{"compound": "Al(111) slab", "system": "t_film = 16.2 Å", "method": "PBEsol", "theoretical bandgap energy [eV]": 0.00, "measured": "bulk Al (Fm-3m): band gap = 0 eV (a metal, no gap)"}
{"compound": "Mn₂NiAu", "space_group": "P4/mmm", "method": "LDA", "theoretical bandgap energy [eV]": 0.00}